{"formula": "diamond cubic silicon", "case": "C_{i}–Te_{Si} pair, total magnetic moment 1 μB for q = +1 and 0 μB for q = 0", "xc": "HISS", "remark": "such values missed their lab check", "vertical emission energy for radiative electron capture at charge state +1 [eV]": 0.44, "vertical photoionisation energy for electron release from charge state 0 [eV]": 0.69, "Eem for hole capture at q = 0 (vertical, if radiative) [eV]": 0.74, "E_opt (vertical), hole photoionization to the valence band from charge +1 [eV]": 0.98}
{"formula": "monoclinic zirconia", "sg": "P2_1/c", "case": "C_{i}, total spin moment of 1 μB in the -1 charge state and 0 μB in the -2 charge state, with a metastable structure in the -2 charge state", "xc": "r²SCAN", "remark": "one charge is never the lowest (negative U); the host also self-traps holes; such energies were too low in their lab check", "Eem for hole capture at q = -2 (vertical, if radiative) [eV]": 1.86, "E_opt (vertical), hole photoionization to the valence band from charge -1 [eV]": 4.06}
{"formula": "rutile GeO2", "sg": "P42/mnm", "case": "Zn on Ge's site, net spin 3 μB at charge +1 and 2 μB at charge 0", "xc": "HSE", "remark": "such energies were too low in their lab check", "vertical emission energy for radiative electron capture at charge state +1 [eV]": 2.99, "E_opt (vertical), hole photoionization to the valence band from charge +1 [eV]": 0.78}
{"formula": "HfO2", "sg": "Pca21", "case": "interstitial O, net spin 1 μB at charge -1 and 0 μB at charge -2", "xc": "DD-r²SCAN", "remark": "one charge is never the lowest (negative U); such values missed their lab check", "vertical emission energy for radiative electron capture at charge state -1 [eV]": 2.72, "vertical photoionisation energy for electron release from charge state -2 [eV]": 6.14, "Eem for hole capture at q = -2 (vertical, if radiative) [eV]": 0.74, "E_opt (vertical), hole photoionization to the valence band from charge -1 [eV]": 4.16}
{"formula": "hexagonal lanthanum oxide", "case": "Sn_{La}, total spin moment of 0 μB in the +1 charge state and 1 μB in the 0 charge state, with a metastable structure in the 0 charge state", "xc": "HISS", "remark": "one charge is never the lowest (negative U); the host also self-traps holes; such values missed their lab check", "Eem for hole capture at q = 0 (vertical, if radiative) [eV]": 1.71}
{"formula": "bixbyite In2O3", "sg": "Ia-3", "case": "Au on In's site, on the In site with 6 O neighbours at a mean 2.19 Å, net spin 1 μB at charge +1 and 0 μB at charge 0, in a metastable form at charge +1", "xc": "HSE", "remark": "one charge is never the lowest (negative U); the host also self-traps holes; such energies were too low in their lab check", "Eem for hole capture at q = 0 (vertical, if radiative) [eV]": 0.25, "E_opt (vertical), hole photoionization to the valence band from charge +1 [eV]": 2.16}
{"formula": "diamond-cubic germanium", "sg": "Fd-3m", "case": "v_{Ge}–As_{Ge} pair, total magnetic moment 1 μB for q = 0 and 0 μB for q = -1", "xc": "HISS", "remark": "the spin is unsure; a lower electronic state was found; such values missed their lab check", "vertical emission energy for radiative electron capture at charge state 0 [eV]": 0.43, "vertical photoionisation energy for electron release from charge state -1 [eV]": 0.86, "Eem for hole capture at q = -1 (vertical, if radiative) [eV]": 0.20, "E_opt (vertical), hole photoionization to the valence band from charge 0 [eV]": 0.63}
{"formula": "cubic Y2O3", "sg": "Ia-3", "case": "Ge on Y's site, on the Y site with 6 O neighbours at a mean 2.28 Å, net spin 1 μB at charge -2 and 0 μB at charge -3", "xc": "HSE", "remark": "the host also self-traps holes; such energies were too low in their lab check", "Eem for hole capture at q = -3 (vertical, if radiative) [eV]": 4.36}
{"formula": "β-gallium oxide", "case": "H_{i}–N_{O} pair, 3-coordinate O site, mean O–Ga bond length 1.91 Å, spin-only moments 1 μB (charge +3) and 0 μB (charge +2), charge +2 in a higher-lying local minimum", "xc": "HSE", "remark": "the pair isn't bound at some charges; such energies were too low in their lab check", "vertical emission energy for radiative electron capture at charge state +3 [eV]": 0.82, "vertical photoionisation energy for electron release from charge state +2 [eV]": 4.15}
{"formula": "IGZO", "sg": "P2/m", "case": "v_{Ga}–Hf_{In} pair, ordered-cation cell, In site, coordination number 6 (O), d_avg = 2.19 Å, M = 1 μB (q = -1), M = 0 μB (q = -2)", "xc": "HISS", "remark": "such values missed their lab check", "vertical emission energy for radiative electron capture at charge state -1 [eV]": 0.54, "vertical photoionisation energy for electron release from charge state -2 [eV]": 3.33, "Eem for hole capture at q = -2 (vertical, if radiative) [eV]": 0.71, "E_opt (vertical), hole photoionization to the valence band from charge -1 [eV]": 3.50}
{"formula": "zincblende zinc selenide", "sg": "F-43m", "case": "Fe_{Zn}, total magnetic moment 5 μB for q = +1 and 4 μB for q = 0", "xc": "DD-r²SCAN", "remark": "such values missed their lab check", "vertical emission energy for radiative electron capture at charge state +1 [eV]": 1.96, "vertical photoionisation energy for electron release from charge state 0 [eV]": 2.48, "Eem for hole capture at q = 0 (vertical, if radiative) [eV]": 0.33, "E_opt (vertical), hole photoionization to the valence band from charge +1 [eV]": 0.85}
{"formula": "tetragonal SrTiO3", "sg": "I4/mcm", "case": "vanadium (V, which isn't a vacancy) on Ti's site, net spin 0 μB at charge +1 and 1 μB at charge 0", "xc": "HISS", "remark": "depends on the cell's size; may include a distortion of the host itself; such values missed their lab check", "vertical emission energy for radiative electron capture at charge state +1 [eV]": 0.81, "vertical photoionisation energy for electron release from charge state 0 [eV]": 3.41, "Eem for hole capture at q = 0 (vertical, if radiative) [eV]": 0.65, "E_opt (vertical), hole photoionization to the valence band from charge +1 [eV]": 3.25}